Calculations on hexagonal ReTc2N (P-6m2) with r²SCAN yield an average Bader volume of Re of 14.9 Å^3, an average Bader volume of Tc of 12.4 Å^3 and an average Bader volume of N of 8.2 Å^3. Calculations on rhombohedral Rb3Tl3ZnF8 (R-3m) with r²SCAN yield an average Bader volume of Rb of 25.2 Å^3, an average Bader volume of Tl of 29.8 Å^3, an average Bader volume of Zn of 9.0 Å^3 and an average Bader volume of F of 15.7 Å^3. With r2SCAN+U, we obtain for triclinic SrMgMn(PO4)2 (P-1) an average Bader volume of Sr of 17.2 Å^3, an average Bader volume of Mg of 5.1 Å^3, an average Bader volume of Mn of 9.9 Å^3, an average Bader volume of P of 2.8 Å^3 and an average Bader volume of O of 14.9 Å^3. Calculations on tetragonal PdCrTaO6 (P42nm) with r2SCAN+U yield an average Bader volume of Pd of 10.9 Å^3, an average Bader volume of Cr of 7.6 Å^3, an average Bader volume of Ta of 9.0 Å^3 and an average Bader volume of O of 11.6 Å^3. Calculations on monoclinic Rb2Re3Se6 (C2/c) with r2SCAN+rVV10 yield an average Bader volume of Rb of 26.5 Å^3, an average Bader volume of Re of 14.4 Å^3 and an average Bader volume of Se of 30.0 Å^3. Calculations on triclinic C8H14O8 (P-1) with r2SCAN+rVV10 yield an average Bader volume of C of 6.7 Å^3, an average Bader volume of H of 4.8 Å^3 and an average Bader volume of O of 15.8 Å^3. With r²SCAN, we obtain for monoclinic ScAu6In (C2/m) an average Bader volume of Sc of 10.2 Å^3, an average Bader volume of Au of 19.9 Å^3 and an average Bader volume of In of 15.7 Å^3. With r2SCAN+rVV10, we obtain for rhombohedral K3Na3MgCl8 (R-3m) an average Bader volume of K of 20.7 Å^3, an average Bader volume of Na of 9.3 Å^3, an average Bader volume of Mg of 5.7 Å^3 and an average Bader volume of Cl of 34.9 Å^3.